amorphous HfO2 bearing 6.7 fluorine atoms per square nanometer, surface Hf atom (bonded to 5 O and F; 4.0 Å below the adsorbate-free surface's top heavy atom) beside reacted SiCl4 (split into Cl3Si (on O) and Cl (on Hf)), at a coverage of 0.84/nm² by r2SCAN+rVV10 (remark: one small patch, and a learned potential made the glass; the surface is metastable, as it has a lower form; other products may be lower) -> shortest bond length Hf-O 2.03 Å, longest bond length Hf-O 2.15 Å, bond length Hf-F 2.16 Å